{"compound": "InAlSe3", "space_group": "R3c", "method": "PET-OMat-S+D3(BJ) (machine-learned potential)", "elastic constant C44 [GPa]": 22.86, "Poisson's ratio (Hill average)": 0.325, "longitudinal speed of sound in a polycrystal [km/s]": 4.383, "transverse speed of sound in a polycrystal [km/s]": 2.234, "elastic Debye temperature [K]": 263.1}
{"compound": "GeRu₂Si", "space_group": "P2₁, No. 4", "system": "(100) surface plane, 9.5-Å-thick slab", "method": "PBE", "remark": "doubtful: it includes the strain energy of another functional's geometry", "surface energy [J/m²]": 1.73}
{"compound": "HfNTi", "space_group": "Pmn2₁, No. 31", "system": "(100) surface plane, 9.4-Å-thick slab", "method": "PBEsol", "work function [eV]": 3.29}
{"compound": "Al₅Ga₃Se₄Te₄", "system": "neutral vacancy on the Se sublattice (site 2 of 3) in a sheet, 32-atom cell, chemical potentials of the pure elements", "method": "PBE", "remark": "doubtful: it includes the strain energy of another functional's geometry", "formation energy [eV]": 3.25}
{"compound": "1T-S₂Sn", "system": "2D slab, thickness 1 layer", "method": "LDA (VWN)", "hole mass (harmonic mean over directions) [m_e]": 0.443}
{"compound": "Ge₂O₇Y₂", "space_group": "C2/m, No. 12", "method": "PBE", "calculated widest gap near the Fermi level [eV]": 4.176, "calculated gap between filled and empty levels [eV]": 4.176}
{"compound": "O₃SZr₂", "space_group": "Pmn2₁, No. 31", "method": "r2SCAN+D3(BJ)-ATM", "remark": "doubtful: the cell and its end members may not have kept one structure", "energy of mixing from ZrO2 and ZrS2 in the Pnma structure [meV/atom]": 143.8}
{"compound": "AlInP₂", "space_group": "Pmn2₁, No. 31", "system": "(100) surface plane, 4.0-Å-thick slab", "method": "PET-OMAD-S+D3(BJ) (machine-learned potential)", "surface energy [J/m²]": 0.92}
{"compound": "Cs₂O", "space_group": "Pnnm, No. 58", "system": "(001) surface plane, 4.2-Å-thick slab", "method": "PBEsol", "ionization potential [eV]": 1.51}
{"compound": "Mg₃O₄Zn", "space_group": "R3̄m, No. 166", "system": "(112̄0) surface plane, 7.5-Å-thick slab", "method": "HSEsol", "calculated smallest direct gap [eV]": 2.820}
{"compound": "CaCu5-type Cu₅La", "method": "PBEsol", "density of states within about 0.4 eV of the Fermi level [states/eV per atom]": 0.597}
{"compound": "orthorhombic GeS", "space_group": "Pnma, No. 62", "method": "PBE0@PBE", "calculated band gap [eV]": 2.27, "experiment": "band gap 1.77 eV (298 K)"}